DFT results

## Pb1 Si7 in R3m, (11-20) surface, 9.9 Å thick film
LDA results
WF: 4.68 eV